Calculated properties

| Crystal | Symmetry | Case | Method | Remark | Result |
|---|---|---|---|---|---|
| ordered Zr<sub>1.5</sub>Ti<sub>0.5</sub>NbN<sub>3</sub> | No. 6 | +3% [100] uniaxial strain, lateral dimensions fixed | PET-OMAD-S (machine-learned potential) | - | energy relative to the unstrained cell 11.80 meV/atom; uniaxial stress, positive in tension 11.12 GPa |
| ordered Sc<sub>0.8</sub>Ga<sub>0.2</sub>N | No. 166 | - | PET-MAD-S 1.6 (machine-learned potential) | without LO-TO splitting | highest zone-center phonon 694 cm⁻¹ |
| AgSbSe<sub>2</sub> | No. 123 | under uniaxial strain of -0.75% in the [110] direction | r²SCAN | - | mean transverse strain 0.170 % |
| Li<sub>2</sub>FeP<sub>2</sub>S<sub>6</sub> | No. 149 | under biaxial strain of +1% in the (0001) plane | PBEsol | - | volume 18.3 Å³ per atom |
| Ge2SbGaTe5 | P3m1 | - | rev-vdW-DF2 | - | lattice constant a 4.196 Å; lattice constant c 16.71 Å; density 6.352 g/cm³; mean distance to the nearest neighbour 2.927 Å; shortest distance from Sb to its first shell of neighbours 3.002 Å; longest distance from Sb to its first shell of neighbours 3.188 Å |
| Ba<sub>2</sub>AlNbO<sub>6</sub> | No. 225 | - | PBE+D3(BJ) | without LO-TO splitting | highest zone-center phonon 751 cm⁻¹ |
| Nb3MoN4 | Pmm2 | - | PBE | - | calculated band gap 0.00 eV |
| HgNiC2O6 | R-3 | - | PBE+U | - | magnetic moment 0.20 μB per atom |